DFT results

According to LAK ΔSCF on r2SCAN geometries, a-In-Zn-O (cation ratio In:Zn = 5:1) (pristine, quenched model 5) (remark: such values missed their lab check; a learned potential made the glass) has a Δ(ΔBE) vs. crystalline In2O3 (mean O 1s BE minus mean In 3d BE) of -0.13 eV and a Δ(ΔBE) vs. crystalline ZnO (mean O 1s BE minus mean Zn 2p BE) of -0.52 eV. According to r2SCAN ΔSCF, In2O3 in the amorphous state (pristine, quenched model 6) (remark: such values missed their lab check; a learned potential made the glass) has a Δ(ΔBE) vs. crystalline In2O3 (mean O 1s BE minus mean In 3d BE) of -0.10 eV. According to HSE06 ΔSCF on r2SCAN geometries, an amorphous multicomponent oxide with In, Ga and Zn cations in a mole ratio of 5:1:6 (pristine, quenched model 5) (remark: such values missed their lab check; a learned potential made the glass) has a Δ(ΔBE) vs. crystalline In2O3 (mean O 1s BE minus mean In 3d BE) of 0.00 eV, a Δ(ΔBE) vs. crystalline β-Ga2O3 (mean O 1s BE minus mean Ga 2p BE) of -0.55 eV and a Δ(ΔBE) vs. crystalline ZnO (mean O 1s BE minus mean Zn 2p BE) of -0.55 eV.